Task: estimate the r2SCAN+rVV10 result for the reaction ZrBr2* + F* + HBr(g) → ZrBr3* + HF(g) at a top Zr atom (originally bonded to 6 F; already out on the surface, 6.4 Å from its lattice site) on fluorinated (-111) surface of monoclinic ZrO2 with 18.0 F atoms per nm² (1.33 nm² supercell with the surface rebuilt) (remark: not checked against measurements; the surface has many rebuilt forms, and lower ones may exist; the surface is metastable, as it has a lower form).
Answer: reaction energy of the ligand's uptake 0.24 eV

Task: estimate the RPBE//r2SCAN+rVV10 result for the reaction Al(HCOO)2* + F* + HCOOH(g) → Al(HCOO)3* + HF(g) at a top Al atom (originally bonded to 5 F) on α-AlF3(11-20) (1.39 nm² cell) (remark: not checked against measurements; a state may be metastable).
Answer: reaction energy of the ligand's uptake 0.40 eV

Q: What does r2SCAN+rVV10 give for the reaction Zr(tfac)2* + F* + Htfac(g) → Zr(tfac)3* + HF(g) (tfac = trifluoroacetylacetonate) at the added Zr atom (originally bonded to 6 F) on β-ZrF4(100) with one added ZrF4 unit (1.54 nm² cell) (remark: not checked against measurements; crowded by its periodic images)?
A: The reaction energy of the ligand's uptake is -0.13 eV.

Q: What does r2SCAN+rVV10 give for the reaction Al* + DME(g) → Al(DME)* (DME = 1,2-dimethoxyethane) at a top Al atom (originally bonded to 3 F and 3 O) on fluorinated α-Al2O3(0001), with 10.2 F per nm² (in a rebuilt form of the surface, 1.37 nm² cell) (remark: not checked against measurements; a state may be metastable; the surface has many rebuilt forms, and lower ones may exist)?
A: The reaction energy of the ligand's uptake is -2.49 eV.